[r2SCAN] NH-decorated O vacancy near the interface of amorphous SiO₂ on a β-Ga₂O₃(2̄01) substrate, distance into β-Ga₂O₃ from interface 1: 1.0 Å (remark: one site in one model; not checked against measurements): binding energy (positive if bound) relative to a free NH radical (charge 0 before and after) = 5.71 eV, binding energy (positive if bound) relative to a free NH radical (Fermi level at mid-gap of β-Ga2O3) = 5.65 eV, binding energy (positive if bound) relative to a free NH radical (Fermi level at the CBM of β-Ga2O3) = 5.71 eV
[HSE06] O vacancy with added NH near the interface of SiO2 on Si(001) (model 2), a-SiO₂ side of interface 1, d = 0.2 Å (remark: one site in one model; not checked against measurements): binding energy (positive if bound) relative to a free NH radical (charge 0 before and after) = 6.31 eV, binding energy (positive if bound) relative to a free NH radical (Fermi level at the VBM of Si) = 6.31 eV, binding energy (positive if bound) relative to a free NH radical (Fermi level at mid-gap of Si) = 6.31 eV, binding energy (positive if bound) relative to a free NH radical (Fermi level at the CBM of Si) = 6.31 eV
[HSE06] an O vacancy with added NH near the interface of amorphous Al2O3 on β-Ga2O3(-201), 1.1 Å into the amorphous Al2O3 from interface 1 (remark: one site in one model; a lower structure may be missing; the passivant doesn't stay bonded at the defect; includes a wider rearrangement of the stack; not checked against measurements): binding energy (positive if bound) relative to a free NH radical (Fermi level at the VBM of β-Ga2O3) = 6.76 eV
[r2SCAN] an O vacancy with added NH near the interface of amorphous HfO2 on amorphous SiO2, 0.3 Å into the amorphous HfO2 from interface 1 (remark: one site in one model; includes a wider rearrangement of the stack; not checked against measurements): binding energy (positive if bound) relative to a free NH radical (Fermi level at the CBM of amorphous HfO2) = 7.51 eV
[HSE06] V_O with NH added, near the amorphous SiO₂/amorphous InGaZnO₄ interface, a-InGaZnO₄ side of interface 1, d = 2.2 Å (remark: one site in one model; not checked against measurements): binding energy (positive if bound) relative to a free NH radical (charge +1 before and after) = 3.52 eV, binding energy (positive if bound) relative to a free NH radical (charge 0 before and after) = 4.67 eV, binding energy (positive if bound) relative to a free NH radical (Fermi level at the CBM of amorphous InGaZnO4) = 4.67 eV
[HISS] regular Ge-Ge bond with added NH near the interface of nitrided GeO2 on Ge(001), 1.1 Å from interface 2 on the Ge side (remark: one site in one model; a lower structure may be missing; its rebonding leaves an atom further out short of a bond; not checked against measurements): binding energy (positive if bound) relative to a free NH radical (charge +2 before and after) = 3.67 eV
[HSE06] an O vacancy with added NH near the interface of Al2O3 on Si(001), 0.2 Å into the amorphous Al2O3 from interface 1, the upper (001) face of Si against Al2O3 (remark: one site in one model; not checked against measurements): binding energy (positive if bound) relative to a free NH radical (charge 0 before and after) = 5.33 eV, binding energy (positive if bound) relative to a free NH radical (Fermi level at the VBM of Si) = 5.33 eV, binding energy (positive if bound) relative to a free NH radical (Fermi level at mid-gap of Si) = 5.33 eV, binding energy (positive if bound) relative to a free NH radical (Fermi level at the CBM of Si) = 5.33 eV